Task: estimate the DFT-PBEsol result for Zr6WPt (I4/mmm) (-1.6% uniaxial strain along [110]).
Answer: atomic volume 19.9 A^3/atom

Task: estimate the DFT (LDA) result for K2IClF2 (I4mm).
Answer: atomic volume 22.1 A^3/atom

Q: What does PET-OMAD-S (machine-learned potential) give for monoclinic ZrSiC2 (Cm)?
A: The atomic volume is 12.2 A^3/atom.

Q: What does DFT-PBEsol give for monoclinic ordered Ag2Si0.5Ge0.5Se3 (Cm)?
A: The atomic volume is 24.5 A^3/atom.

Task: estimate the DFT (LDA) result for tetragonal ZnIn2GeN4 (I-42m).
Answer: atomic volume 12.9 A^3/atom

Task: estimate the BEEF-vdW result for monoclinic BiAsSe (C2/m).
Answer: atomic volume 29.7 A^3/atom

Q: What does MS-PBEl give for tetragonal Ru2CuAl intermetallic (P4/mmm)?
A: The atomic volume is 12.9 A^3/atom.

Task: estimate the DFT-PBEsol result for trigonal titanium tantalum niobium nitride (TiTa2Nb3N6) (P3m1).
Answer: atomic volume 10.5 A^3/atom

Task: estimate the DFT (r2SCAN) result for rhombohedral In7P2As3Sb2 (R3m).
Answer: atomic volume 29.5 A^3/atom

Q: What does DFT (r2SCAN) give for orthorhombic vanadium platinum boride (V3PtB4) (Pmmm)?
A: The atomic volume is 9.4 A^3/atom.

Task: estimate the DFT (r2SCAN) result for AgAlIn2 (Amm2).
Answer: atomic volume 21.9 A^3/atom

Q: What does vdW-DF2 give for Ru2GaP (P4/mmm)?
A: The atomic volume is 14.4 A^3/atom.

Task: estimate the DFT (r2SCAN) result for MgY3C (Pm-3m) (+1% uniaxial strain along [110]).
Answer: atomic volume 25.0 A^3/atom

Task: estimate the r2SCAN+rVV10 result for tetragonal ordered In0.25Ga0.5Al0.25Sb (P-42m) (ε_biax = +1% in the (001) plane).
Answer: atomic volume 30.5 A^3/atom

Q: What does MS2 give for cubic NiLi intermetallic (Pm-3m)?
A: The atomic volume is 10.5 A^3/atom.

Q: What does BEEF-vdW give for ScZn2 (P-62m)?
A: The atomic volume is 17.7 A^3/atom.

Q: What does HISS+SOC give for La2ScRhZn2 (I4/mmm)?
A: The atomic volume is 23.1 A^3/atom.

Task: estimate the DFT-PBEsol result for tetragonal ordered Mg0.5Hg0.5Te (P-4m2) (ε_biax = +1% in the (001) plane).
Answer: atomic volume 34.1 A^3/atom

Q: What does DFT (LDA) give for tetragonal magnesium selenide (MgSe) (P4/nmm)?
A: The atomic volume is 21.9 A^3/atom.

Q: What does PET-MAD-S 1.6 (machine-learned potential) give for In3GaAl3As7 (R3m)?
A: The atomic volume is 25.2 A^3/atom.

Q: What does vdW-DF-cx give for Nb3Cu2 (I4/mmm)?
A: The atomic volume is 15.4 A^3/atom.

Task: estimate the r2SCAN+D3(BJ) result for tetragonal ordered CsNaSe0.5Te0.5 (P4mm).
Answer: atomic volume 36.1 A^3/atom

Task: estimate the DFT-PBEsol result for tetragonal barium nickel lead oxide (BaNi2Pb2O7) (I4/mmm) (remark: not the ground state).
Answer: atomic volume 13.3 A^3/atom

Q: What does r2SCAN+SOC give for trigonal TaV5 intermetallic (P-3m1)?
A: The atomic volume is 14.1 A^3/atom.

Q: What does PET-OMat-S (machine-learned potential) give for TiRuAl2 (Fm-3m)?
A: The atomic volume is 14.7 A^3/atom.

Task: estimate the hybrid DFT (HSE06) result for Nb2MoO8 (Cm).
Answer: atomic volume 13.9 A^3/atom

Q: What does DFT (r2SCAN) give for rock-salt BaO (Fm-3m) (+0.5% biaxial strain in the (001) plane)?
A: The atomic volume is 21.4 A^3/atom.

Task: estimate the DFT (r2SCAN) result for cubic ordered LiMg0.75Zn0.25As (P-43m).
Answer: atomic volume 18.9 A^3/atom

Task: estimate the DFT (r2SCAN) result for orthorhombic ordered MgNi2As0.5P1.5 (Amm2).
Answer: atomic volume 13.7 A^3/atom

Task: estimate the SevenNet-0 (machine-learned potential) result for orthorhombic strontium calcium fluoride (Sr2CaF6) (Immm).
Answer: atomic volume 15.9 A^3/atom

Q: What does MS0 give for hexagonal SrNi2In3 intermetallic (P6/mmm)?
A: The atomic volume is 20.9 A^3/atom.

Q: What does DFT-PBEsol give for In3Ga2AlN6 (Pmm2)?
A: The atomic volume is 13.1 A^3/atom.